According to r²SCAN (on a learned potential's structures, which DFT didn't relax again where its forces were small, with any size correction from that potential's own relaxations), orthorhombic CaLuInO₄ (calcium lutetium indium oxide) [Imma, No. 74] (ion: Ca, by: vacancy, directions: 1) has an Em(V_Ca) of 0.44 eV.